{"formula": "trigonal Ga4Al4P7As", "sg": "P3m1, trigonal", "xc": "PBEsol", "hole mass (harmonic mean over directions) [m_e]": 0.278}